| Formula | Space group | Case | Functional | Remark | Result |
|---|---|---|---|---|---|
| diamond cubic Si | #227 | interstitial Hf atom, charge +1, spin 3/2, about Td symmetry, nucleus: Si with 4 Si at 2.36 Å, 8.06 Å from the atom with the most spin, mean of 24 alike | DD-PBE0 on HSE06 geometries | - | spin density integrated over the atom's Voronoi cell 0.005 electrons |
| wurtzite AlN | - | C at the Al position, defect charge -1, C relaxes away from the ideal site | HSE | - | d(C–N) for the 4th closest N atom among the neighbours of C and of its initial site 3.14 Å; stretching constant k(C–N) for the 4th nearest N among atoms neighboring C or its starting site -0.3 eV/Å² |
| methyl-terminated OSG (SiCOH) with Me/Si ≈ 0.33 (Si₃₀C₁₀O₅₅H₃₀ cell) | - | reaction Si-O + HCl → Si-Cl + H-O of one molecule with one Si-O bond, post-reaction structure for one scissile bond (1.62 Å, chosen for a low TS), attacked Si center bound to 4 O, leaving-group O to 2 Si at 122° to the scissile bond | r2SCAN+rVV10 | the glass is a bond-switching model | Si–O distance for the scissile bond (attacked to departing atom) 2.46 Å; distance between the attacked Si and the Cl of the molecule 2.06 Å; d(Cl_molecule–H_transferred) 2.43 Å; O···H distance (leaving atom to transferred atom) 0.96 Å |
| HONO → N(OH) + O (gas phase) | - | parent molecule: nitrous acid | B2GP-PLYP-D3(BJ)//ωB97X-D3(BJ) | not checked against measurements | BDE(0 K) 5.30 eV |
| hydroxylated monoclinic HfO2(-111), with 2.3 terminal OH and 2.3 bridging OH per nm² | - | reaction O-H* + SiMe3(OEt) → O-SiMe3* + EtOH (first ligand exchange), 1.31 nm² cell | r2SCAN+rVV10 | not checked against measurements; other bonds change too | reaction energy from separated reactants to separated products -0.30 eV; energy of the adsorbed products relative to the separated reactants, before desorption -1.27 eV; desorption energy of the gas-phase product 0.97 eV |
| reaction In(O)H(g) + e⁻ → InO⁺(g, loosely bound complex) + H(g) + 2e⁻ | - | - | r2SCAN-D4//ωB97X-D3(BJ) | not checked against measurements | thermochemical threshold at 0 K 11.66 eV |
| diamond-cubic Ge | #227 | interstitial Au atom | DD-RSH-CAM | an unsure finite-size correction; a lower state may be missing; the guest may have taken a host atom's site; spin-orbit coupling matters here, and is left out; less sure for a partly filled d or f shell; a charge may not be stable; this method missed its lab check | ε(+1/-1) − Ev 0.60 eV; Ec − ε(+1/-1) 0.11 eV |
| the gas-phase reaction [Ca(OtBu)2]2 → 2 Ca(OtBu)2 | - | - | a collision-limit estimate on ωB97M-V//PBE0-D3(BJ) | not checked against measurements | log10 of an upper bound on the high-pressure rate constant in s⁻¹ at 200 °C -6.8; log10 of an upper bound on the high-pressure rate constant in s⁻¹ at 300 °C -1.7; log10 of an upper bound on the high-pressure rate constant in s⁻¹ at 400 °C 1.8 |
| bare TiN(100) slab | - | reaction MoCl5 → MoCl4* + Cl* at a full inhibitor layer of acetylacetone (enol) (bound by Hacac → C5H7O2* + ½ H2; 3.4 per nm²), surface cell area 1.78 nm² | r2SCAN+rVV10 | not checked against measurements; a product has no bond to the surface, and might desorb | energy change of reaction from isolated reactants to adsorbed products -2.18 eV |
| reaction of adsorbed H₂ with adsorbed F to give adsorbed HF and adsorbed H on the Si-terminated (112) surface of tetragonal MoSi₂ | - | - | harmonic transition-state theory on r2SCAN+rVV10//rev-vdW-DF2 | the same calculation in rev-vdW-DF2 missed its lab check on barriers | log10 of the forward rate constant in s⁻¹ at 200 °C, per site at unit coverages -8.5; log10 of the forward rate constant in s⁻¹ at 300 °C, per site at unit coverages -5.4; log10 of the forward rate constant in s⁻¹ at 400 °C, per site at unit coverages -3.3; log10 of the reverse rate coefficient in s⁻¹ per surface site at 300 °C, for unit coverages of the reacting species 5.6 |
| the reaction Ti(N(CH3)2)2Cl2* + AlI2* → Ti(N(CH3)2)2Cl* + AlClI2* on Al-terminated Al3Ti(110) | - | - | rev-vdW-DF2 | this method puts whole depositions too far uphill | reaction energy at infinite separation of the adsorbed species 0.04 eV |
| rocksalt-structured GaN with 16.7% of its cation sites taken by Zn and 16.7% by Zr | - | cell and ions relaxed to zero stress, single Ga₃₂Zn₈Zr₈N₄₈ SQS cell | r²SCAN | the same calculation in r2SCAN+rVV10 missed its lab check | relative energy with respect to the wurtzite phase 578.6 meV per formula unit |